Simulation summary

Within r²SCAN+rVV10, CsAcCdTe₃ [Cmcm] is found to have an occupied Ac 5f band center relative to the valence band maximum of -2.06 eV, a number of electrons in occupied 5s states per Te atom of 1.8, an occupied Te 5s band center relative to the valence band maximum of -9.93 eV, a number of electrons in occupied 5p states per Te atom of 4.8 and an occupied Te 5p band center relative to the valence band maximum of -1.31 eV.
wurtz-kesterite Li₂ZnSnS₄ was studied in r²SCAN, where its occupied S 3p band center relative to the valence band maximum equals -1.72 eV.